Computed values

monoclinic KAgBiCl₅ (No. 15) by r2SCAN+rVV10 → EFG tensor eigenvalue Vzz for K -1.91 ×10²¹ V/m², asymmetry parameter η of the K EFG tensor 0.54, magnitude of the K quadrupole coupling constant 2.79 MHz, highest zero-field quadrupole resonance frequency of the K nuclei 1.46 MHz, EFG tensor eigenvalue Vzz for Ag 4.58 ×10²¹ V/m², asymmetry parameter η of the Ag EFG tensor 0.60
BaPdGaSn (R3m) by DFT-r2SCAN → EFG tensor eigenvalue Vzz for Sn -3.33 ×10²¹ V/m², asymmetry parameter η of the Sn EFG tensor 0.00
Mg3UN4 (I4/mmm) by DFT-r2SCAN → EFG tensor eigenvalue Vzz for U 26.0 ×10²¹ V/m², asymmetry parameter η of the U EFG tensor 0.00
orthorhombic Ba₃H₅I (No. 63) by DFT-r2SCAN → EFG tensor eigenvalue Vzz for I -4.91 ×10²¹ V/m², asymmetry parameter η of the I EFG tensor 0.78, magnitude of the I quadrupole coupling constant 81.7 MHz, highest zero-field quadrupole resonance frequency of the I nuclei 22.4 MHz